Computed values

Calculations on SnGeTe2 [No. 6] with PBEsol yield a mixing energy relative to GeTe and SnTe in the R3m structure of 27.57 meV per atom.